TaTi3P4 (space group C2) by PET-OMat-S (machine-learned potential) → volume 15.6 Å³ per atom